Simulation summary

## Nb$_4$Ta$_3$Zr [P4/mmm, No. 123], neutral Ta-site vacancy (site 2 of 3), 32-atom cell
DFT (r2SCAN) results
average DOS within approximately ±0.4 eV of the Fermi level: 1.229 states/eV per atom

## Zn$_2$Au$_2$Mg$_3$ [Cmmm, No. 65], (1 0 0) facet, 10.1 Å film
r²SCAN+SOC results
vacuum work function: 4.2 eV

## Al$_3$ZrHf$_{12}$ [P4/mmm, No. 123], neutral Al-on-Hf antisite (site 2 of 5), 32-atom cell
DFT (r2SCAN) results
average DOS within approximately ±0.4 eV of the Fermi level: 0.924 states/eV per atom

## RbSbO$_2$ [C2/c, No. 15], (0 0 1) facet, 4.7 Å film
r²SCAN+D3(BJ)-ATM results
surface energy: 0.4 J/m^2

## AgNaF$_6$ [R-3, No. 148], neutral F-site vacancy, 32-atom cell
DFT (r2SCAN) results
maximum displacement of a host atom from its unrelaxed position: 0.666 angstrom

## Al$_5$InSr$_4$Ba [P-6m2, No. 187], Al-site Ga (3-fold site), 1 in 20
PET-OMAD-S (machine-learned potential) results
substitutional energy: -0.5 eV

## Rh$_3$W [P6$_3$/mmc, No. 194], W-site Ti, 1 in 6
hybrid DFT (HSE06) results
average DOS within approximately ±0.4 eV of the Fermi level: 0.508 states/eV per atom

## Au5Cu, (100) film, about 10 Å thick
hybrid DFT (HSE06) results
computed electronic band gap: 0.0 eV

## Ti [P6/mmm], Ni substituting for Ti (14-fold site), 1 in 36
hybrid DFT (HSE06) results
substitutional energy: 1.0 eV

## InCu$_4$Pd [F-43m, No. 216], Cu-site Fe, 1 in 16
hybrid DFT (HSE06) results
substitutional energy: 0.6 eV

## Ni$_5$Pt$_3$GeSi$_3$ [Pm, No. 6], neutral Pt-site vacancy (10-fold site), 24-atom cell
hybrid DFT (HSE06) results
average DOS within approximately ±0.4 eV of the Fermi level: 0.173 states/eV per atom

## ordered ReS0.5Se1.5 [P-1, #2], freestanding sheet, 3-layer
optB88-vdW results
computed electronic band gap: 1.2 eV

## Pd$_3$PtTe$_8$ [C2/m, No. 12], neutral Pt-on-Pd antisite (site 1 of 2), 36-atom cell, from the pure elements
DFT (PBEsol) results
energy of formation: -0.1 eV

## Al$_2$ScSi$_2$ [P-3m1, No. 164], (0001) facet, 18.5 Å film
DFT (LDA) results
surface energy: 1.1 J/m^2

## B1 PbS, Pb-site Y, 1 in 16
DFT (PBEsol) results
remark: doubtful
substitutional energy: -3.3 eV

## CuAl [P2$_1$/m, No. 11], (0 1 0) facet, 8.0 Å film
DFT (r2SCAN) results
average distance from each atom to its closest neighbor: 2.493 angstrom
extent of the slab's atomic coordinates along the surface normal: 6.104 angstrom
shortest nearest-neighbor distance: 2.405 angstrom